## Ga4Al2Sb5As (space group C222)
HISS results
remark: doubtful: the cell and its end members may not have kept one structure
mixing energy relative to Ga2AlSb3 and Ga2AlAs3 in the F222 structure: 14.89 meV per atom